formula	symmetry	system	theory	result
Sr$_2$HfZrO$_6$	I4/m	(001) plane strained biaxially by -1.5%, remaining dimensions unchanged	DFT-LDA	theoretical direct band gap 3.788 eV
Sn$_3$SiC$_4$	P$\bar{4}$3m	-	GGA-PBEsol	formation energy per atom 0.6 eV atom⁻¹
ZrPtSe$_4$	P2/m	at p = 6 GPa	PBE+D3(BJ)	unit-cell edge length a 5.584 Å; lattice parameter b 3.691 Å; lattice parameter c 5.771 Å; density ρ 8.422 g/cm3; average nearest-neighbor distance ⟨d$_{NN}$⟩ 2.572 Å; smallest first-neighbour distance of selenium 2.518 Å
Hg2Zn2SeSTe2	P3m1, #156	-	B3LYP	theoretical band-gap energy 0.9 eV